Computed values

* gallium nitride, complex formed by a Ga vacancy and an In substitutional on Ga, charge -2, spin 1/2, about Cs symmetry, nucleus: Ga with 4 N at 1.90 to 1.97 Å, 1.9 Å from the atom with the most spin, mean of 2 alike: r2SCAN on HSE06 geometries C_Q(⁶⁹Ga) 16.5 MHz, Voronoi atomic spin population ρ -0.006 electrons
* aqueous-phase Si–P bond scission in Si(OH)3–PH2 by H2O (phosphorus-doped silicon cluster model), 3 further explicit waters, in pure water, associative path: LC-ωPBE-D3(BJ)/SMD//B3LYP-D4 (remark: this method missed its lab check) Gibbs free energy of the reactant complex relative to the separated reactants at 25 °C 12.9 kJ/mol, ΔG‡(TS1) vs. separated reactants (Si–O formation, 25 °C) 59.9 kJ/mol, G(first intermediate, adduct) − G(separated reactants) at 25 °C 51.8 kJ/mol, ΔG(TS2, Si–P cleavage + H transfer) vs. separated reactants at 25 °C 95.8 kJ/mol, Gibbs free energy of the second intermediate (bond cleaved, new group on the central atom) relative to the separated reactants at 25 °C 64.0 kJ/mol, free energy of the third activated complex (H transfer) relative to the sum of the individual reactant free energies at 25 °C 74.8 kJ/mol
* zinc-blende GaP (space group F-43m), Zn on Ga's site next to a vacancy of P, charge +1, spin 1/2, about C3v symmetry, nucleus: P with 4 Ga at 2.36 Å, 5.8 Å from the atom with the most spin, mean of 3 alike: PBEsol on HSE06 geometries (remark: this charge is never the stable one) Voronoi atomic spin population ρ 0.009 electrons
* amorphous InGaZnO4 of low density (5.24 g/cm³), O atom (bonded to 2 In and 1 Zn; 3.96 Å from the defect) at interstitial H (charge +1; as a hydroxyl; nearest metals Zn at 2.4 Å, Zn at 2.4 Å, Zn at 2.7 Å, In at 2.8 Å and Ga at 2.9 Å): r²SCAN (remark: not checked against measurements; a learned potential made the glass; includes a lasting rearrangement of the glass; without the cell's charged background, about 0.2 eV higher per unit of positive charge; with the core hole its sign may differ) initial-state contribution to the O 1s binding energy shift from the average over O atoms in the defect-free film -0.58 eV, initial-state contribution to the O 1s binding energy shift, referenced to the same atom with no defect present -0.03 eV
* 4H-silicon carbide, complex formed by an interstitial O atom and a Mg substitutional on Si, 4H polytype, charge -1, spin 1/2, on the quasi-cubic site of Si, about Cs symmetry, nucleus: Si with 4 C at 1.85 to 1.89 Å, 4.46 Å from the atom with the most spin, mean of 2 alike: PBEsol on HSE06 geometries Voronoi atomic spin population ρ 0.009 electrons
* second transition state for Si–O bond cleavage in Si(OH)2F-OSi(OH)3 (SiO2 cluster model) by HF in aqueous solution, 6 further explicit waters, etchant at 1 mol/L, associative path; at this point: H transfer: B3LYP-D4/C-PCM Si–O distance to the leaving group 1.895 Å, imag. freq. (abs. value) 460 cm⁻¹
* the reaction AlI4* → AlI3* + I* on Al-terminated Al3Ti(110): RPBE//rev-vdW-DF2 (remark: this method puts whole depositions too far uphill; a pose with a barely broken bond is lower) reaction energy with each species adsorbed separately -0.86 eV
* hexagonal lanthana, Zr substitutional on La, charge -1, atom: Zr with 5 O at 2.07 to 2.24 Å, part of the defect: r2SCAN ΔSCF (remark: such values missed their lab check, which had only other elements) ΔE_B(Zr 3d) relative to Zr_La (q = +1) -1.85 eV, initial-state contribution to the Zr 3d core-level shift relative to substitutional Zr on the La site in charge state +1 -1.01 eV, final-state contribution to the Zr 3d core-level shift relative to Zr on the La site in charge state +1 -0.84 eV
* H/Ge(001)-(2×1), reaction Ge2H6(g) + H* → GeH3* + GeH4(g) (exchange with a surface group; the molecule's Ge atom gives one of its own H atoms to the leaving group, and takes the surface's) at a surface Sn atom next to Ge, 2.56 nm² cell: r2SCAN+rVV10 (remark: the path's product lies well above the lowest) ZPE correction to the reaction energy, separated reactants → separated products -0.07 eV
* amorphous In-Ga-Zn-O (In:Ga:Zn = 1:3:6), O atom (bonded to 2 Ga and 1 Zn; 3.31 Å from the defect) at interstitial H (charge -1; as H on metal; nearest metals Zn at 1.6 Å, Zn at 1.7 Å, Zn at 2.8 Å, Zn at 2.8 Å and Ga at 2.9 Å): r²SCAN (remark: not checked against measurements; a learned potential made the glass; usually not the lowest form at this charge; includes a lasting rearrangement of the glass; without the cell's charged background, about 0.2 eV higher per unit of positive charge; with the core hole its sign may differ) initial-state contribution to the O 1s binding energy shift from the average over O atoms in the defect-free film -0.23 eV, initial-state contribution to the O 1s binding energy shift, referenced to the same atom with no defect present -0.07 eV
* antipolar orthorhombic (Pbca) ZrO2 with Se on 3.12% of the anion sites, stress-free, Zr32O62Se2 cell: LDA (remark: not checked against measurements) smallest pseudocubic lattice constant 5.032 Å, intermediate edge length of the pseudocubic cell 5.058 Å, maximum pseudocubic lattice parameter 5.253 Å
* monoclinic zirconium dioxide, complex formed by an O vacancy and a Sc substitutional on Zr, charge 0, spin 1/2, on the O site with 3 Zr at a mean 2.09 Å, about C1 symmetry, nucleus: Zr with 6 O at 2.04 to 2.26 Å, with the most spin: HSE06 (remark: not checked against measurements) e²qQ/h (⁹¹Zr) -50.7 MHz, EFG asymmetry parameter η 0.55